First-principles data

otherwise H-covered 2×1 surface of 3C-SiC(001), reaction SiH2Cl2(g) → SiH2Cl* + Cl* (dissociative adsorption) at the two atoms of one dimer (bare Si and bare Si), 1.52 nm² cell | r²SCAN+rVV10 | zero-point correction to the adsorption energy before reaction: 0.03 eV | zero-point correction to the reaction energy (from the separated reactants to the product): 0.06 eV
α-AlF3(01-12) with an added AlF3 monomer, ligand transfer F* + Ga(NMe2)3 → NMe2* + GaF(NMe2)2, which hands NMe2 to the added Al atom (originally bonded to 5 F), 1.92 nm² cell | r²SCAN+rVV10 | zero-point correction to the adsorption energy before reaction: -0.02 eV
a-HfO2 surface, F surface density 6.7 nm⁻², etch step *HfF4 + HF(g) → *HfF4-F + H (on 1 O), where F is shared with Hf (HF splitting its H-F bond), at a site where one Hf atom starts bonded to O at 1.96, O at 2.03, O at 2.03, F at 2.16, F at 2.18, F at 2.25, F at 2.43 Å, 1.19 nm² cell | r²SCAN+rVV10 (remark: one patch of a glass that a learned potential made; one site of one small amorphous model; the surface is metastable, as it has a lower form) | zero-point correction to the adsorption energy before reaction: 0.07 eV
mono-H-terminated Ge(110), one H per top-layer Ge, etch step (*Ge)(*GeH)GeBr2 + Br2(g) → (*GeH)GeBr3 + *GeBr (Br2 breaking the Ge-Ge back bond; once the site has reacted with 1 HBr), 1.36 nm² cell | r²SCAN+rVV10 | zero-point correction to the adsorption energy before reaction: 0.01 eV | zero-point correction to the reaction energy (from the separated reactants to the product): 0.04 eV